First-principles data

bare m-ZrO2(-111) surface, surface Zr atom (bonded to 6 O, and to N of the adsorbate; 0.8 Å below the adsorbate-free surface's top heavy atom; one of 2 alike) beside intact adsorbed Hf(NEtMe)4, surface coverage 0.75 nm⁻² by HSE06 ΔSCF on r2SCAN+rVV10 geometries (remark: its lab check passed, but had no case like this; less sure for a transition metal in a compound) → Zr 3d5/2 chemical shift referenced to the substrate's own Zr 3d5/2 line -0.30 eV